First-principles data

PET-MAD-S 1.6 (machine-learned potential) run on ZnCuAgPt(110) surface (Pmm2, no. 25), 6.7 Å thick film finished: surface energy per unit area = 1.16 J m-2
GGA-PBE run on Ge3Si3N8 (Pm, no. 6) finished: computed max. energy gap near EF = 3.353 eV, computed energy gap between occupied and unoccupied states = 3.353 eV
GGA-PBE run on cassiterite (SnO2), (001) face, 4.9 Å thick film finished: average nearest-neighbor distance ⟨dNN⟩ = 1.991 Å, film thickness measured between the outermost atomic centers = 3.454 Å, closest atom–atom distance = 1.975 Å
GGA-PBEsol run on Al6WNb (Cmmm, no. 65) finished: average DOS within approximately ±0.4 eV of the Fermi level = 0.345 states/eV per atom